Computed values

| Compound | Space group | Functional | Permittivity at 633 nm (ε1) | Permittivity at 633 nm (ε2) |
|---|---|---|---|---|
| RuMo₂Si | Immm | r²SCAN | 11 | 31 |
| Sn₃NbLa | P6₃/mmc | r²SCAN | 9.0 | 24 |